Relaxed structures from a DFT study of interstitial Ni at the P core of the perfect 60° dislocation in GaP (F-43m)

They can include metastable forms and reference structures, such as a clean host or a free molecule. Learned potentials proposed many of the starting structures, and made any amorphous part.

The defect in the dipole's cell (Ga288NiP288, charge +3), relaxed in r2SCAN:
577
Lattice="18.2202 -18.9769 -0.8794 21.7806 18.9769 0.4988 0 0 15.4207" pbc="T T T"
P 23.838 -0.413 -0.215
P 22.113 -3.56 0.011
Ga 17.611 -2.768 -0.005
Ga 24.333 -2.755 0.014
P 20.062 -6.717 0.15
Ga 22.282 -5.929 0.132
P 15.457 -3.607 0.074
P 19.856 -16.205 0.185
Ga 15.502 -15.422 0.238
Ga 22.137 -15.399 0.186
P 22.296 -13.03 0.217
Ga 24.565 -12.262 0.242
Ga 17.863 -12.249 0.241
P 17.904 -9.886 0.246
P 24.619 -9.87 0.219
Ga 20.119 -9.085 0.205
P 26.877 -6.641 0.197
Ga 15.631 -5.964 0.206
P 29.165 -3.289 0.181
P 15.651 -13.064 0.299
Ga 26.873 -9.061 0.262
Ga 29.132 -5.75 0.261
Ga 13.525 -9.141 0.354
P 13.468 -6.81 0.359
Ga 11.188 -2.991 0.429
P 10.701 -0.67 0.398
P 11.326 -9.907 0.478
Ga 31.624 -2.634 0.469
Ga 9.097 -6.142 0.579
P 38.911 -0.418 0.629
P 6.879 -6.789 0.683
P 9.079 -3.839 0.698
P 32.254 -0.314 0.701
Ga 34.564 0.42 0.66
Ga 5.026 -2.755 0.808
P 35.061 2.755 0.799
Ga 33.117 6.757 0.918
P 5.675 -0.443 0.96
Ga 8.077 0.334 1.025
Ga 1.19 0.424 1.002
Ga 30.903 3.804 0.959
P 30.892 6.099 1.019
P 8.537 2.672 1.087
P 28.746 2.998 1.118
Ga 28.665 9.87 1.115
P 10.884 5.825 1.235
Ga 26.496 6.8 1.195
P 13.136 9.107 1.244
P 26.459 9.126 1.211
Ga 10.93 3.403 1.284
P 24.333 5.948 1.31
Ga 13.135 6.693 1.303
P 19.878 9.086 1.333
Ga 15.395 9.89 1.311
Ga 22.094 9.888 1.304
P 15.456 12.279 1.312
P 22.157 12.251 1.329
Ga 24.374 13.066 1.284
P 15.627 2.75 1.44
Ga 24.461 3.598 1.371
P 17.697 5.927 1.372
Ga 19.917 6.72 1.364
Ga 17.728 13.04 1.35
P 17.927 15.408 1.409
P 24.569 15.426 1.354
Ga 20.213 16.215 1.412
P 22.308 2.753 1.463
Ga 17.848 3.56 1.46
P 13.872 -0.493 1.593
Ga 16.039 0.402 1.633
P 20.503 -0.418 1.686
P 27.153 -0.339 1.712
Ga 22.682 0.406 1.67
P 18.747 -3.567 1.942
Ga 20.939 -2.765 1.907
P 25.568 -3.507 1.984
Ga 14.355 -2.832 1.99
Ga 27.827 -2.653 2.038
Ga 29.07 0.863 1.965
Ga 18.785 -15.402 2.118
Ga 21.189 -12.238 2.144
P 21.24 -9.868 2.135
Ga 23.48 -9.081 2.136
P 16.741 -6.74 2.134
P 23.444 -6.701 2.075
Ga 18.933 -5.931 2.069
Ga 25.681 -5.89 2.101
P 16.543 -16.234 2.153
P 18.951 -13.039 2.162
Ga 14.597 -12.25 2.238
P 27.994 -9.897 2.211
Ga 16.807 -9.097 2.177
P 30.266 -6.605 2.219
P 14.614 -9.91 2.269
Ga 12.375 -6.073 2.306
P 12.274 -3.749 2.314
Ga 10.222 -9.17 2.423
Ga 32.558 -5.88 2.355
P 32.718 -3.494 2.404
P 10.197 -6.86 2.48
Ga 35.067 -2.752 2.46
Ga 5.84 -5.977 2.636
P 35.583 -0.417 2.576
Ga 37.87 0.4 2.562
P 5.929 -3.634 2.735
Ga 8.133 -2.977 2.679
Ga 31.364 0.685 2.669
Ga 34.098 3.637 2.744
P 34.174 5.964 2.826
P 2.279 -0.4 2.896
Ga 4.596 0.407 2.906
P 31.897 2.958 2.858
P 8.767 -0.71 3.027
P 5.029 2.754 2.977
Ga 7.367 3.481 3.026
P 7.469 5.878 3.048
Ga 29.801 6.828 2.968
P 29.77 9.137 3.023
Ga 27.649 3.756 3.066
P 27.605 6.067 3.107
Ga 9.744 6.658 3.14
P 12.175 2.642 3.235
P 14.306 5.907 3.249
Ga 23.229 6.738 3.242
P 16.523 9.091 3.246
P 23.185 9.093 3.226
Ga 12.008 9.942 3.152
Ga 25.378 9.907 3.155
P 25.413 12.25 3.201
P 25.567 2.803 3.305
Ga 14.417 3.524 3.33
P 21.037 5.926 3.296
Ga 16.548 6.712 3.287
Ga 18.764 9.875 3.26
P 18.832 12.246 3.274
Ga 21.074 13.046 3.265
P 21.284 15.41 3.324
Ga 23.536 16.241 3.295
Ga 12.623 0.287 3.408
P 19 2.756 3.409
Ga 21.191 3.566 3.378
P 17.188 -0.417 3.599
P 23.838 -0.412 3.638
Ga 19.369 0.404 3.586
Ga 25.974 0.478 3.594
P 15.469 -3.603 3.939
P 22.113 -3.558 3.863
Ga 17.621 -2.762 3.852
Ga 24.333 -2.753 3.868
P 19.862 -16.209 4.032
Ga 22.145 -15.41 4.03
P 20.063 -6.717 4.004
Ga 22.282 -5.928 3.986
P 29.164 -3.288 4.037
Ga 15.503 -15.425 4.09
P 22.298 -13.038 4.066
Ga 24.567 -12.272 4.089
Ga 17.864 -12.25 4.095
P 17.905 -9.887 4.1
P 24.619 -9.875 4.071
Ga 20.12 -9.084 4.059
Ga 26.871 -9.058 4.118
P 26.876 -6.639 4.053
Ga 15.636 -5.959 4.063
Ga 29.131 -5.75 4.116
P 10.668 -0.693 4.124
P 15.653 -13.067 4.151
Ga 13.527 -9.14 4.211
P 13.474 -6.81 4.217
Ga 11.189 -2.958 4.245
P 11.327 -9.903 4.33
Ga 31.624 -2.634 4.324
Ga 9.102 -6.146 4.436
P 6.881 -6.792 4.539
P 38.925 -0.42 4.47
Ga 34.564 0.419 4.513
P 9.095 -3.854 4.558
P 32.253 -0.314 4.556
Ga 4.982 -2.75 4.689
P 35.062 2.753 4.653
Ga 1.213 0.42 4.831
Ga 30.904 3.804 4.814
Ga 33.117 6.76 4.771
P 5.538 -0.429 4.88
Ga 7.864 0.328 4.921
P 30.893 6.1 4.873
P 8.491 2.647 4.967
P 28.746 2.997 4.973
Ga 28.665 9.87 4.972
Ga 10.905 3.352 5.114
P 10.878 5.796 5.083
Ga 26.497 6.801 5.051
P 13.133 9.098 5.098
P 26.459 9.126 5.067
Ga 24.362 13.064 5.144
Ga 24.463 3.599 5.228
P 17.694 5.923 5.226
P 24.334 5.949 5.166
Ga 13.125 6.679 5.152
Ga 19.913 6.718 5.218
P 19.875 9.084 5.188
Ga 15.391 9.886 5.165
Ga 22.091 9.886 5.16
P 22.148 12.248 5.186
P 15.455 12.276 5.167
Ga 17.727 13.039 5.203
P 24.539 15.423 5.22
P 15.621 2.741 5.29
P 22.311 2.754 5.32
Ga 17.841 3.556 5.312
P 17.93 15.407 5.26
Ga 20.217 16.215 5.259
P 13.856 -0.499 5.403
P 20.521 -0.416 5.549
Ga 16.011 0.388 5.48
Ga 22.694 0.408 5.53
P 27.149 -0.338 5.57
P 18.755 -3.567 5.798
P 25.566 -3.506 5.84
Ga 14.346 -2.808 5.845
Ga 20.946 -2.764 5.764
Ga 29.068 0.863 5.821
P 23.442 -6.701 5.93
Ga 18.937 -5.93 5.924
Ga 27.825 -2.652 5.893
P 16.545 -16.235 6.005
Ga 18.787 -15.406 5.967
P 18.952 -13.042 6.015
Ga 21.19 -12.241 5.994
P 21.239 -9.869 5.989
Ga 16.81 -9.098 6.032
Ga 23.479 -9.083 5.988
P 16.746 -6.741 5.989
Ga 25.68 -5.89 5.957
Ga 14.6 -12.257 6.091
P 14.62 -9.918 6.12
P 27.993 -9.902 6.062
P 30.266 -6.607 6.073
P 12.262 -3.734 6.143
Ga 12.372 -6.056 6.155
Ga 32.558 -5.881 6.209
Ga 10.225 -9.173 6.279
P 10.2 -6.865 6.336
P 32.72 -3.495 6.258
Ga 35.07 -2.753 6.313
P 35.589 -0.418 6.426
Ga 37.878 0.398 6.407
Ga 5.839 -5.978 6.489
Ga 8.137 -2.979 6.522
Ga 31.364 0.684 6.524
P 5.93 -3.637 6.59
Ga 34.099 3.634 6.597
P 31.897 2.957 6.712
P 34.176 5.961 6.677
P 2.212 -0.398 6.772
Ga 4.49 0.423 6.791
P 5.005 2.758 6.841
Ga 29.801 6.826 6.823
P 8.755 -0.711 6.865
Ga 7.348 3.492 6.882
Ga 27.649 3.754 6.922
P 7.46 5.884 6.907
P 29.771 9.135 6.878
P 27.605 6.065 6.962
Ga 9.74 6.65 6.984
Ga 12.006 9.938 7.004
Ga 25.376 9.905 7.01
P 12.163 2.628 7.077
P 14.3 5.899 7.1
Ga 16.542 6.707 7.139
Ga 23.228 6.737 7.097
P 16.518 9.086 7.101
P 23.183 9.091 7.081
Ga 18.759 9.872 7.115
P 18.825 12.242 7.13
P 25.411 12.248 7.056
Ga 21.065 13.042 7.122
Ga 12.609 0.268 7.218
P 25.567 2.802 7.162
Ga 14.405 3.515 7.173
Ga 21.188 3.565 7.232
P 21.035 5.924 7.15
P 21.264 15.407 7.184
Ga 23.506 16.239 7.159
P 18.997 2.755 7.261
P 17.191 -0.419 7.442
Ga 19.368 0.403 7.439
P 23.835 -0.412 7.502
Ga 25.972 0.477 7.454
P 22.111 -3.558 7.723
Ga 17.623 -2.762 7.704
Ga 24.332 -2.754 7.726
Ga 22.28 -5.928 7.843
P 15.472 -3.603 7.784
P 19.85 -16.207 7.892
Ga 15.506 -15.425 7.946
Ga 22.13 -15.398 7.887
P 22.294 -13.03 7.924
Ga 24.562 -12.263 7.944
P 24.617 -9.87 7.928
Ga 20.119 -9.085 7.915
P 20.061 -6.716 7.862
P 26.877 -6.642 7.908
Ga 15.638 -5.958 7.915
P 29.165 -3.289 7.891
P 15.653 -13.066 8.009
Ga 17.865 -12.25 7.95
P 17.904 -9.886 7.957
Ga 26.872 -9.063 7.971
Ga 29.132 -5.751 7.97
P 10.653 -0.691 7.992
Ga 13.532 -9.151 8.058
P 13.482 -6.825 8.052
Ga 11.186 -2.961 8.081
P 11.332 -9.915 8.179
Ga 31.627 -2.634 8.179
Ga 9.101 -6.152 8.288
P 38.898 -0.42 8.336
P 6.88 -6.797 8.392
P 9.093 -3.858 8.406
P 32.258 -0.314 8.409
Ga 34.571 0.419 8.366
Ga 4.969 -2.752 8.533
P 35.064 2.754 8.508
Ga 33.12 6.75 8.624
P 5.501 -0.427 8.725
Ga 7.824 0.314 8.737
Ga 1.17 0.426 8.703
Ga 30.904 3.802 8.669
P 30.893 6.096 8.727
P 8.471 2.636 8.817
P 28.747 2.995 8.827
Ga 28.664 9.865 8.825
Ga 10.882 3.356 8.94
P 10.871 5.795 8.932
Ga 26.495 6.797 8.906
P 26.458 9.123 8.922
P 24.331 5.945 9.021
Ga 13.122 6.676 9.001
P 13.13 9.095 8.952
P 19.872 9.081 9.043
Ga 15.389 9.883 9.019
Ga 22.088 9.883 9.015
P 22.144 12.246 9.041
P 15.452 12.273 9.022
Ga 24.358 13.06 8.997
P 15.615 2.739 9.139
Ga 24.459 3.596 9.083
P 17.691 5.921 9.08
Ga 19.911 6.715 9.072
Ga 17.724 13.036 9.06
P 17.922 15.406 9.119
P 24.529 15.42 9.073
Ga 20.206 16.213 9.122
P 13.872 -0.505 9.22
P 22.306 2.751 9.175
Ga 17.835 3.554 9.163
Ga 16.018 0.388 9.317
P 20.497 -0.418 9.416
P 27.153 -0.34 9.425
Ga 22.678 0.404 9.393
Ga 20.938 -2.765 9.623
P 18.745 -3.565 9.659
P 25.568 -3.508 9.695
Ga 14.359 -2.812 9.693
Ga 27.827 -2.654 9.748
Ga 29.072 0.86 9.673
Ga 18.784 -15.404 9.829
P 21.239 -9.868 9.846
Ga 23.479 -9.081 9.845
P 16.738 -6.737 9.849
P 23.443 -6.701 9.785
Ga 18.931 -5.929 9.783
Ga 25.681 -5.891 9.812
P 16.542 -16.234 9.865
P 18.951 -13.04 9.873
Ga 14.598 -12.251 9.949
Ga 21.188 -12.238 9.854
P 27.994 -9.907 9.919
Ga 16.806 -9.095 9.889
P 30.265 -6.609 9.928
P 12.292 -3.781 9.949
P 14.614 -9.91 9.981
Ga 12.387 -6.097 9.991
Ga 10.227 -9.193 10.127
Ga 32.557 -5.882 10.065
P 32.717 -3.495 10.114
P 10.209 -6.889 10.175
Ga 35.066 -2.753 10.172
Ga 5.835 -5.989 10.339
P 35.582 -0.418 10.288
Ga 37.868 0.4 10.275
P 5.912 -3.645 10.435
Ga 8.115 -3.003 10.36
Ga 31.367 0.684 10.378
Ga 34.1 3.635 10.453
P 34.175 5.963 10.536
P 2.2 -0.396 10.629
Ga 4.47 0.432 10.636
P 31.898 2.957 10.568
P 8.66 -0.705 10.726
P 4.996 2.763 10.695
Ga 7.335 3.501 10.723
Ga 29.8 6.82 10.677
P 29.77 9.128 10.73
Ga 27.648 3.751 10.776
P 7.457 5.889 10.761
P 27.604 6.062 10.817
Ga 9.74 6.643 10.839
P 12.151 2.672 10.921
P 23.179 9.087 10.935
Ga 12.006 9.936 10.858
Ga 25.373 9.901 10.864
P 25.406 12.244 10.909
Ga 12.649 0.364 10.987
P 25.566 2.8 11.016
Ga 14.411 3.529 11.022
P 14.3 5.906 10.955
P 21.031 5.918 11.005
Ga 16.544 6.707 10.994
Ga 23.224 6.732 10.952
P 16.518 9.086 10.956
Ga 18.76 9.871 10.971
P 18.826 12.241 10.986
Ga 21.065 13.042 10.978
P 21.264 15.407 11.042
Ga 23.508 16.238 11.017
P 18.988 2.748 11.115
Ga 21.182 3.558 11.087
P 17.128 -0.425 11.319
Ga 19.331 0.396 11.311
Ga 25.974 0.476 11.307
P 23.838 -0.414 11.354
P 10.717 -0.812 11.504
P 22.112 -3.56 11.577
Ga 17.609 -2.765 11.567
Ga 24.332 -2.756 11.581
P 20.061 -6.717 11.716
Ga 22.281 -5.929 11.698
P 15.453 -3.597 11.651
P 29.165 -3.29 11.747
P 19.853 -16.205 11.752
Ga 15.503 -15.423 11.804
Ga 22.133 -15.4 11.751
P 22.295 -13.031 11.782
Ga 24.563 -12.263 11.803
Ga 17.864 -12.249 11.807
P 17.904 -9.886 11.811
P 24.618 -9.87 11.784
Ga 20.119 -9.085 11.771
Ga 26.872 -9.062 11.826
P 26.877 -6.642 11.763
Ga 15.627 -5.956 11.777
Ga 29.132 -5.751 11.826
P 15.651 -13.065 11.865
Ga 13.525 -9.138 11.923
P 13.465 -6.806 11.929
Ga 11.202 -3.079 11.881
P 11.326 -9.908 12.042
Ga 31.624 -2.635 12.035
Ga 9.106 -6.199 12.124
P 6.878 -6.808 12.24
P 9.099 -3.91 12.215
P 38.906 -0.418 12.197
Ga 34.565 0.42 12.226
P 32.253 -0.314 12.267
Ga 4.98 -2.761 12.389
P 35.062 2.754 12.365
Ga 30.904 3.802 12.524
Ga 33.118 6.756 12.483
P 5.479 -0.42 12.573
Ga 1.183 0.426 12.572
Ga 7.736 0.388 12.573
P 30.893 6.098 12.584
P 8.46 2.662 12.672
P 28.747 2.996 12.683
Ga 28.661 9.855 12.678
Ga 10.896 3.348 12.822
P 10.874 5.79 12.796
Ga 26.493 6.794 12.76
P 13.13 9.097 12.807
P 26.455 9.119 12.775
Ga 24.459 3.595 12.937
P 17.686 5.91 12.936
P 24.331 5.944 12.875
Ga 13.126 6.679 12.861
Ga 19.908 6.709 12.928
P 19.871 9.077 12.898
Ga 15.39 9.885 12.875
Ga 22.088 9.882 12.87
P 22.147 12.246 12.896
P 15.453 12.275 12.878
Ga 17.725 13.038 12.916
Ga 24.361 13.061 12.853
P 24.537 15.422 12.931
P 15.593 2.736 12.999
P 22.306 2.75 13.028
Ga 17.832 3.539 13.019
P 17.924 15.407 12.975
Ga 20.209 16.215 12.98
P 13.633 -0.521 13.117
Ga 15.928 0.384 13.199
Ga 22.684 0.405 13.24
P 20.506 -0.421 13.259
P 27.153 -0.34 13.279
P 18.747 -3.568 13.511
Ga 20.94 -2.769 13.476
Ga 29.07 0.862 13.532
P 23.443 -6.701 13.641
Ga 18.932 -5.932 13.636
P 25.568 -3.509 13.55
Ga 14.325 -2.819 13.558
Ga 27.827 -2.654 13.603
Ni 11.112 -0.624 13.63
P 16.542 -16.233 13.721
Ga 18.784 -15.402 13.687
P 18.951 -13.039 13.728
Ga 21.188 -12.238 13.71
P 21.24 -9.868 13.701
Ga 16.807 -9.098 13.743
Ga 23.479 -9.082 13.702
P 16.74 -6.741 13.7
Ga 25.682 -5.891 13.667
Ga 14.597 -12.252 13.804
P 14.614 -9.911 13.836
P 27.995 -9.901 13.773
P 30.266 -6.606 13.783
Ga 12.361 -6.064 13.874
Ga 32.558 -5.88 13.92
P 12.235 -3.731 13.863
Ga 10.222 -9.18 13.992
P 10.191 -6.872 14.048
P 32.718 -3.494 13.97
Ga 35.067 -2.752 14.028
P 35.583 -0.417 14.144
Ga 37.869 0.401 14.132
Ga 5.854 -5.976 14.189
Ga 8.201 -3.006 14.171
Ga 31.364 0.685 14.236
P 5.975 -3.629 14.274
P 9.011 -0.757 14.303
Ga 34.098 3.636 14.31
P 31.897 2.957 14.424
P 34.174 5.963 14.392
P 2.231 -0.395 14.494
Ga 4.518 0.425 14.527
Ga 29.8 6.824 14.533
P 5.009 2.764 14.558
Ga 7.344 3.509 14.595
Ga 27.648 3.753 14.631
P 7.461 5.894 14.621
P 29.768 9.132 14.588
P 27.604 6.064 14.672
Ga 9.744 6.653 14.699
Ga 12.008 9.94 14.715
Ga 25.38 9.907 14.718
P 12.188 2.707 14.821
P 14.311 5.927 14.815
Ga 23.227 6.736 14.806
P 16.524 9.094 14.811
P 23.185 9.092 14.79
Ga 18.765 9.876 14.826
P 18.83 12.246 14.841
P 25.422 12.252 14.761
Ga 21.07 13.045 14.833
P 25.566 2.801 14.87
Ga 14.442 3.558 14.898
Ga 21.186 3.561 14.941
P 21.034 5.922 14.86
Ga 16.555 6.718 14.851
P 21.272 15.41 14.897
Ga 23.518 16.241 14.876
P 18.991 2.752 14.971
P 17.144 -0.424 15.146
Ga 12.744 0.433 15.109
Ga 19.344 0.4 15.139
Ga 25.973 0.477 15.161
